First-principles data

According to PET-MAD-S 1.6 (machine-learned potential), MgPb4S4Se (space group Imm2, No. 44) (remark: without LO-TO splitting) has a highest optical phonon frequency at Γ of 272 cm⁻¹. According to DFT-PBEsol, Ag2InSe2S (space group Cc, No. 9) has an electronic density of states near the Fermi level (within about 0.4 eV) of 0.494 states/eV per atom. At the r²SCAN+rVV10 level, Rh substituting for Ti (site 2 of 2) in D024 TiPt3 (space group P63/mmc) (1 in 12) shows an electronic density of states near the Fermi level (within about 0.4 eV) of 0.586 states/eV per atom, a spin polarisation of the electronic states near the Fermi level of -12.75 %, a total spin magnetic moment of the cell of 2.603 μ_B and a largest on-site spin moment of 1.187 μ_B. According to DFT-HSE06, Zn substituting for Al (site 5 of 5) in In2GaAl5As8 (space group Pm) (1 in 10) (remark: doubtful: it includes the strain energy of another functional's geometry) has a ΔE_sub of 1.47 eV. At the DFT-HSE06 level, a neutral Zn-on-Al antisite in Fe2ZnAl (space group P4/mmm) (32-atom cell) shows an electronic density of states near the Fermi level (within about 0.4 eV) of 0.325 states/eV per atom, a spin polarisation of the electronic states near the Fermi level of -33.93 %, a total spin magnetic moment of the cell of 44.79 μ_B and a largest on-site spin moment of 3.067 μ_B. At the DFT-PBEsol level, a (001)-oriented Li2Cu2TiS4 surface (space group I-42m, No. 121) (film 22.5 angstroms in thickness) shows a surface energy of 0.45 J/m^2. At the DFT-PBEsol level, a substitutional Zn impurity at the Pd site (Zn_Pd) in CaPd2Au4 (space group I4/mmm, No. 139) (substitution level 1/8) shows a ΔE_sub of -0.59 eV. At the PBEsol+D3 level, the (001) surface of monoclinic NaSbS2 (space group C2/c) (14.2 Å film) shows an ionization potential (IP) of 4.63 eV.